Calculated properties

At the DFT-PBE level, Cd<sub>Sn</sub> in δ-AuSn in P6<sub>3</sub>/mmc (1 out of 16) shows a substitutional energy of 0.11 eV.